Simulation summary

With DFT-r2SCAN, we obtain for hexagonal HfCrC (space group No. 189) a magnetic moment of 0.49 μB per atom.
With DFT-r2SCAN, we obtain for orthorhombic TaCoRuPt (space group No. 47) a magnetic moment of 0.00 μB per atom.
With DFT-r2SCAN, we obtain for hexagonal Ba2IrO6 (space group No. 186) a magnetic moment of 0.11 μB per atom.
With DFT-r2SCAN, we obtain for tetragonal ScTi2Al5 (space group No. 139) a magnetic moment of 0.00 μB per atom.
Calculations on orthorhombic Cu17Mg7O24 (space group No. 25) with r²SCAN+U yield a magnetic moment of 0.02 μB per atom.
Calculations on rhombohedral Na3Y3TcO8 (space group No. 166) with DFT-r2SCAN yield a magnetic moment of 0.00 μB per atom.
Calculations on monoclinic Sc4Cr2Ga3C3 (space group No. 15) with DFT-r2SCAN yield a magnetic moment of 0.00 μB per atom.
Calculations on trigonal K3MgNp2O9 (space group No. 164) with DFT-r2SCAN yield a magnetic moment of 0.00 μB per atom.
Calculations on LaFeGa6 (space group P4/mmm) with DFT-r2SCAN yield a magnetic moment of 0.00 μB per atom.
Calculations on GdRuCu (space group Imma) with DFT-r2SCAN yield a magnetic moment of 2.37 μB per atom.
Calculations on orthorhombic Hf2ZrFe4Si4 (space group No. 71) with DFT-r2SCAN yield a magnetic moment of 0.00 μB per atom.
Calculations on orthorhombic V6O11 (space group No. 63) with r²SCAN+U yield a magnetic moment of 0.47 μB per atom.
Calculations on orthorhombic VPd2Pt5 (space group No. 55) with DFT-r2SCAN yield a magnetic moment of 0.09 μB per atom.
Calculations on cubic MgCo (space group No. 227) with DFT-r2SCAN yield a magnetic moment of 0.80 μB per atom.
With r²SCAN+rVV10, we obtain for orthorhombic CsEuZnSe3 (space group No. 63) a magnetic moment of 0.00 μB per atom.
With r²SCAN+U+rVV10, we obtain for pyrochroite manganese(II) hydroxide (space group No. 164) a magnetic moment of 0.00 μB per atom.